First-principles data

* beta-Si<sub>3</sub>N<sub>4</sub> (P6<sub>3</sub>/m), silicon antisite on the nitrogen site, charge 0, spin 1/2, on the N site with 3 Si at a mean 1.73 Å, about C3h symmetry, nucleus: N with 3 Si at 1.76 Å, 2.83 Å from the atom with the most spin, mean of 2 alike: DD-PBE0 on HSE06 geometries (remark: this charge is never the stable one) isotropic ¹⁴N hyperfine coupling a 22.1 MHz, axial ¹⁴N hyperfine coupling b (A∥ = a + 2b) 4.54 MHz, quadrupole coupling eQVzz/h of ¹⁴N -2.23 MHz, net spin on the atom (in its Voronoi cell) 0.097 electrons